Calculated properties

Calculations on Hg incorporated on the Ag sublattice (Hg_{Ag}) in AgF (#194) (1 in 18) with r²SCAN+D3(BJ)-ATM yield a calculated occupied-unoccupied gap of 0.000 eV.
With r²SCAN, we obtain for a neutral B interstitial in La2Ir3CuP4 (P-4m2) (30-atom cell) a D(E) averaged from about 0.4 eV below to about 0.4 eV above EF of 0.338 states/eV per atom.